{"formula": "amorphous SiO2 with 4.1 OH per nm²", "case": "band of the bend of OH bonded to Si (mixed with the Si-O stretch of OH bonded to Si; motion of the slab's own bonds; one mode per cell) at the reacting site after the step O-H* + SiCl4 → O-SiCl3* + HCl, 1.5 nm² cell", "xc": "rev-vdW-DF2", "remark": "not checked against measurements; one small patch, and a learned potential made the glass; the product may have lower forms; less sure, as it couples to atoms that were held", "infrared band strength per cell for out-of-plane polarisation [km/mol]": 3.9}
{"formula": "(2×1) Si(001) with H termination everywhere else", "case": "band of the antisymmetric B-H stretch of BH2 bonded to Ge and Si (one mode per cell) at the reacting site after the step B2H6(g) → BH3* + BH3(g) (at the two atoms of one dimer (bare Si and bare Ge)), computational cell 2.4 nm² in area", "xc": "rev-vdW-DF2", "remark": "not checked against measurements; the product may have lower forms", "infrared band strength per cell for out-of-plane polarisation [km/mol]": 0.0}
{"formula": "NH2/NH-terminated β-Si3N4(0001) (6.0 NH2 nm⁻², 6.0 NH nm⁻²)", "case": "band of the rock of NH2 bonded to Si (the lower in wavenumber of 2 such; one mode per cell) at the reacting site after the step N-MoF5* + NH3 → N-MoF4(NH2)* + HF (earlier: MoF6 binds at N-H and loses F as HF; one surface proton had also moved), computational cell 1.5 nm² in area", "xc": "rev-vdW-DF2", "remark": "not checked against measurements; the product may have lower forms; less sure, as it couples to atoms that were held", "infrared band strength per cell for out-of-plane polarisation [km/mol]": 0.2}
{"formula": "adsorbate-free Ru(0001)", "case": "band of the up-and-down vibration of H bonded to three Ru (one mode per cell) at the reacting site before the step F* + H* → HF (earlier: HF dissociates at a bond to H), computational cell 1.0 nm² in area", "xc": "r2SCAN+rVV10", "remark": "not checked against measurements", "infrared band strength per cell for out-of-plane polarisation [km/mol]": 0.3}
{"formula": "Ge(100)-(2×1) with 0.5 ML OH and 0.5 ML H (one of each on every dimer, OH all on one side of the row)", "case": "band of the rock of CH3 bonded to N (the 2nd highest in wavenumber of 3 such; 3 modes per cell) at the reacting site after the step O-H* + Hf(NMe2)4 → O-Hf(NMe2)3* + HNMe2, computational cell 1.3 nm² in area", "xc": "GGA-PBEsol", "remark": "not checked against measurements; the product may have lower forms; rough, from few k-points", "integrated IR absorption intensity per cell, summed over both in-plane polarisations [km/mol]": 37}
{"formula": "AlN(0001) surface with 75% of the surface Al sites terminated by NH2 and 25% by NH3", "case": "band of the wag of NH2 bonded to Al (mixed with the rock of NH2 bonded to Al; motion of the slab's own bonds; the highest in wavenumber of 3 such; one mode per cell), computational cell 1.0 nm² in area", "xc": "GGA-PBEsol", "remark": "not checked against measurements; the slab has an unscreened polarization field; rough, from few k-points", "integrated IR absorption intensity per cell, summed over both in-plane polarisations [km/mol]": 0.0}
{"formula": "H-passivated Si0.5Ge0.5(100)-2×1 surface with one H atom per dimer atom", "case": "band of the Ge-H stretch of GeH bonded to Ge and two Si (one mode per cell) at the reacting site before the step Si-H* + Hf(NMe2)4 → Si-Hf(NMe2)3* + HNMe2, computational cell 1.2 nm² in area", "xc": "GGA-PBEsol", "remark": "not checked against measurements; one random arrangement of the alloy", "infrared band strength per cell for out-of-plane polarisation [km/mol]": 26}
{"formula": "hydroxylated monoclinic HfO2(-111) slab carrying 2.3 bridging and 2.3 terminal OH groups per square nanometer", "case": "band of the bend of OH bonded to Hf (one mode per cell) at the reacting site before the step O-H* + WF6 → O-WF5* + HF, computational cell 1.3 nm² in area", "xc": "GGA-PBEsol", "remark": "not checked against measurements; rough, from few k-points", "integrated IR absorption intensity per cell, summed over both in-plane polarisations [km/mol]": 74}
{"formula": "(0001)-oriented α-Al2O3 with a hydroxylated surface (15.3 bridging OH sites/nm²)", "case": "band of the bend of OH bonded to two Al (mixed with the bend of CH bonded to two C and Hf; the 2nd highest in wavenumber of 4 such; 2 modes per cell) at the reacting site after the step O-H* + Hf(MeCp)2Me(OMe) → O-Hf(MeCp)2(OMe)* + CH4, computational cell 1.4 nm² in area", "xc": "GGA-PBEsol", "remark": "not checked against measurements; the product may have lower forms; rough, from few k-points", "integrated IR absorption intensity per cell, summed over both in-plane polarisations [km/mol]": 350}
{"formula": "clean Si0.75Ge0.25(001)-2×1", "case": "band of the antisymmetric deformation of GeH3 bonded to Si (2 modes per cell) at the reacting site after the step GeH4(g) → GeH3* + H* (at the two atoms of one dimer (bare Si and bare Si)), computational cell 2.4 nm² in area", "xc": "GGA-PBEsol", "remark": "not checked against measurements; the product may have lower forms; rough, from few k-points", "integrated IR absorption intensity per cell, summed over both in-plane polarisations [km/mol]": 100}
{"formula": "adsorbate-free Mo(110)", "case": "band of the up-and-down vibration of H bonded to three Mo (mixed with the in-plane vibration of H bonded to three Mo; 2 modes per cell) at the reacting site after the step H2 → H* + H* (H2 dissociates at a bond to H), computational cell 1.1 nm² in area", "xc": "r2SCAN+rVV10", "remark": "not checked against measurements; the product may have lower forms", "infrared band strength per cell for out-of-plane polarisation [km/mol]": 0.9}
{"formula": "OH-terminated monoclinic ZrO2(-111) (4.5 bridging OH nm⁻²)", "case": "band of the symmetric Si-C stretch of CH3 bonded to Si (one mode per cell) at the reacting site after the step O-H* + SiMe3(NMe2) → O-SiMe3* + HNMe2, computational cell 1.3 nm² in area", "xc": "GGA-PBEsol", "remark": "not checked against measurements; the product may have lower forms; rough, from few k-points", "integrated IR absorption intensity per cell, summed over both in-plane polarisations [km/mol]": 0.8}